First-principles data

According to r2SCAN meta-GGA, Hf3Ba3AsP5 (No. 8) has a D(E) averaged from about 0.4 eV below to about 0.4 eV above EF of 0.151 states/eV per atom, a G_Hill of 47.76 GPa, an isotropic Young's modulus in the Voigt–Reuss–Hill (VRH) scheme of 118.3 GPa, a mixing energy relative to BaHfAs2 and BaHfP2 in the R-3m structure of 1.501 meV per atom, a Poisson's ratio (Hill) of 0.238 and a vL (polycrystal) of 4.611 km s⁻¹.
According to r2SCAN meta-GGA, Ag_Ti in CoTiSi (No. 189) (1 out of 9) has a unit-cell edge length a of 5.996 Å, a c of 3.699 Å, an avg. dopant–NN distance (15 neighbors) of 2.819 Å and a change in average atomic volume of 0.521 %.
According to PBEsol+D3(BJ), a (110) slab of BiIn2O5 (No. 15) (film 10.0 angstroms in thickness) (remark: doubtful: the cells may differ in a second way, such as a distortion that only some of them made, so their differences needn't come from the stated change) has an E_vac − E_CBM of 5.55 eV.
According to DFT (PBEsol), Ca substituting for La (13-fold site) in Mg4La2RhAg (Amm2) (1 in 8) has a D(E) averaged from about 0.4 eV below to about 0.4 eV above EF of 0.603 states/eV per atom.
According to r2SCAN meta-GGA, AuAg12Sn3 (Amm2) has a D(E) averaged from about 0.4 eV below to about 0.4 eV above EF of 0.277 states/eV per atom.
According to r²SCAN+SOC, a neutral Pt vacancy in Pt6Ga8Si (R-3) (30-atom cell, from the pure elements) (remark: doubtful: it includes the strain energy of another functional's geometry) has an E_f of 1.88 eV.
According to r2SCAN meta-GGA, the (100) surface of AuAl (I4/mcm) (13.1 Å film) has a D(E) averaged from about 0.2 eV below to about 0.2 eV above EF of 0.254 states/eV per atom.
At the SOGGA level, ZnSr2Sb2 (No. 36) shows an average volume per atom of 30.8 Å3/atom.